Computed values

C2Mo2N3Zr3 [No. 160] (at 5 gigapascals) was studied in AM05, where its density of states N(E) averaged over approximately E_F ± 0.2 eV equals 0.441 states/eV per atom.
C2MoTa [No. 187] (+2.25% [0001]/[11-20] shear strain) was studied in DFT-r2SCAN, where its density of states N(E) averaged over approximately E_F ± 0.2 eV equals 0.502 states/eV per atom, its average Fermi velocity equals 3.757 10⁵ m/s, its strain energy E_s equals 2.722 meV/atom and its shearing stress equals 3.546 GPa.
NiAs-type AlP ((11-20) plane strained biaxially by -0.75%) was studied in DFT-HSE06, where its density of states N(E) averaged over approximately E_F ± 0.2 eV equals 0.083 states/eV per atom, its strain energy E_s equals 1.300 meV/atom and its average in-plane normal stress (+ tensile, − compressive) equals -1.753 GPa.
Within DFT-HSE06, Cd3HgSe4 [No. 221] is found to have a density of states N(E) averaged over approximately E_F ± 0.2 eV of 0.151 states/eV per atom.
Sc3Sn [Pm-3m] was studied in DFT (LDA), where its density of states N(E) averaged over approximately E_F ± 0.2 eV equals 1.865 states/eV per atom, its average Fermi velocity equals 1.804 10⁵ m/s, its arithmetic mean of the Voigt and Reuss shear moduli equals 36.37 GPa, its polycrystalline Young's modulus (Hill) equals 94.10 GPa, its C11 equals 109.2 GPa and its C12 equals 59.49 GPa.
In2ZnN [Cmcm] (+3% uniaxial strain along [100]) was studied in DFT-r2SCAN, where its density of states N(E) averaged over approximately E_F ± 0.2 eV equals 0.207 states/eV per atom, its strain energy E_s equals 5.434 meV/atom and its uniaxial stress (+ tensile, − compressive) equals 3.592 GPa.
Within LDA (VWN), MoN4Ta2W [No. 156] (at 8 gigapascals) is found to have a density of states N(E) averaged over approximately E_F ± 0.2 eV of 0.298 states/eV per atom.
Within DFT-r2SCAN, Mo3TaC2N2 [R-3m] (on the lattice of Zr3TaC2N2) is found to have a density of states N(E) averaged over approximately E_F ± 0.2 eV of 0.772 states/eV per atom.
Within DFT-HSE06, rock-salt InP [No. 225] (+2.4% [110] uniaxial strain) is found to have a density of states N(E) averaged over approximately E_F ± 0.2 eV of 0.415 states/eV per atom, an average Fermi velocity of 8.173 10⁵ m/s and a uniaxial stress (+ tensile, − compressive) of 1.833 GPa.
Mo2PtSi2 [No. 12] was studied in MS1, where its density of states N(E) averaged over approximately E_F ± 0.2 eV equals 0.759 states/eV per atom.
Within DFT-PBEsol, HfFe5 [F-43m] (-2% biaxial strain in the (001) plane) is found to have a density of states N(E) averaged over approximately E_F ± 0.2 eV of 0.960 states/eV per atom, a spin polarisation near the Fermi level of -23.17 %, a largest local magnetic moment (spin contribution) of 2.737 μ_B, a magneto-crystalline anisotropy energy per atom (positive values indicate an easy axis) of 0.011 meV/atom, a magnetocrystalline anisotropy constant K (K > 0 for an easy axis) of 0.141 MJ/m³ and an element-resolved orbital moment for the most magnetic element of 0.055 μ_B.
Within DFT-r2SCAN, Pb3Ge3Si2 [R3m] is found to have a density of states N(E) averaged over approximately E_F ± 0.2 eV of 0.261 states/eV per atom.
Ga2MgRh2Y [No. 164] was studied in r2SCAN+SOC, where its density of states N(E) averaged over approximately E_F ± 0.2 eV equals 0.310 states/eV per atom.
Within DFT (LDA), GaPt [No. 221] (constrained to the PtAl lattice) is found to have a density of states N(E) averaged over approximately E_F ± 0.2 eV of 0.416 states/eV per atom and an average Fermi velocity of 7.775 10⁵ m/s.
Within AM05+U+SOC, AlCoGaLa [No. 36] is found to have a density of states N(E) averaged over approximately E_F ± 0.2 eV of 0.445 states/eV per atom.
L12 AlCu3 was studied in WC, where its density of states N(E) averaged over approximately E_F ± 0.2 eV equals 0.297 states/eV per atom and its average Fermi velocity equals 10.57 10⁵ m/s.
Within DFT-PBEsol, Co4Ga2LaY2 [No. 12] (+1.5% [001] uniaxial strain) is found to have a density of states N(E) averaged over approximately E_F ± 0.2 eV of 0.912 states/eV per atom, a spin polarisation near the Fermi level of -9.83 %, a largest local magnetic moment (spin contribution) of 0.460 μ_B, a strain energy E_s of 0.864 meV/atom and a uniaxial stress (+ tensile, − compressive) of 1.105 GPa.
Within WC, Pt3Rh3Ti2 [No. 166] is found to have a density of states N(E) averaged over approximately E_F ± 0.2 eV of 0.594 states/eV per atom.
Ga2In2Se3Te3 [P2/m] was studied in DFT-r2SCAN, where its density of states N(E) averaged over approximately E_F ± 0.2 eV equals 0.244 states/eV per atom.
CoFe6Mn [No. 25] was studied in BEEF-vdW, where its density of states N(E) averaged over approximately E_F ± 0.2 eV equals 1.060 states/eV per atom, its spin polarisation near the Fermi level equals 21.66 % and its largest local magnetic moment (spin contribution) equals 2.671 μ_B.
Within HISS, FeNiPt2 [No. 123] ((001) plane strained biaxially by +1.5%) is found to have a density of states N(E) averaged over approximately E_F ± 0.2 eV of 0.205 states/eV per atom, a spin polarisation near the Fermi level of -34.05 % and a largest local magnetic moment (spin contribution) of 3.760 μ_B.
Ag8Au [No. 139] ((001) plane strained biaxially by +0.5%) was studied in DFT-PBEsol, where its density of states N(E) averaged over approximately E_F ± 0.2 eV equals 0.263 states/eV per atom, its strain energy E_s equals 0.255 meV/atom and its average in-plane normal stress (+ tensile, − compressive) equals 0.456 GPa.
In2Mn [No. 123] was studied in WC, where its density of states N(E) averaged over approximately E_F ± 0.2 eV equals 0.776 states/eV per atom, its average Fermi velocity equals 3.924 10⁵ m/s, its spin polarisation near the Fermi level equals -24.33 % and its largest local magnetic moment (spin contribution) equals 2.971 μ_B.
AuCu2Sc4Zn [No. 166] was studied in rMS-RPBEl, where its density of states N(E) averaged over approximately E_F ± 0.2 eV equals 0.679 states/eV per atom.